{"formula": "perovskite CaHfO3", "case": "(001) film at +1% biaxial strain, space group P21/m, pseudocubic axes a ≤ b", "xc": "DFT-LDA", "remark": "not checked against measurements", "lattice constant a [Å]": 3.977, "lattice constant b [Å]": 3.977, "lattice constant c [Å]": 3.918, "volume per formula unit [Å³]": 61.92, "mean bond angle at the anions that join octahedra [degrees]": 145.3, "largest deviation of a cell angle from 90° [degrees]": 2.1}
{"formula": "an interstitial O2 molecule in amorphous InGaZnO4", "case": "at a site beside a void where it rests at charge 0 as a triplet O2 molecule, with O bonded to Zn at 2.47 Å, and O bonded to In at 2.52 Å, In at 2.59 Å, Fermi level at the conduction band minimum, against O2 gas", "xc": "HSE06 (relaxed in HSE06)", "remark": "a learned potential made the glass; not checked against measurements, and a related check on crystals missed; without dispersion; one site in one model", "formation energy (charge 0) [eV]": 1.31, "formation energy (charge -2) [eV]": -0.31}
{"formula": "Al/Ta co-substituted Pca2₁ HfO2 (Al on 6.25% of cation sites, Ta on 6.25% of cation sites)", "case": "(001) film, εxx = εyy = -2%, single SQS cell (Hf28Al2Ta2O64)", "xc": "r2SCAN+rVV10", "effective coordination number of O": 3.3, "mean bond length of O [Å]": 2.090}
{"formula": "Al_Zn near the a-Al2O3/a-InGaZn4O7 interface", "case": "z = 0.1 Å into amorphous InGaZn4O7, with z = 0 at interface 1", "xc": "HSE06 hybrid DFT", "remark": "one site in one model; shallow levels aren't counted", "stable charge across the gap of amorphous InGaZn4O7 [e]": 1}